Al3 Ga1 N4 (space group P-43m)
functional: DFT (LDA)
energy of mixing from GaN and AlN in the F-43m structure: 1.045 meV/atom